At the r2SCAN meta-GGA level, InZn4Au3La2 (P-4m2) shows a minimum Au–Zn interatomic distance of 2.55 Å, a minimum Zn–In interatomic distance of 2.68 Å and a minimum La–Au interatomic distance of 3.32 Å.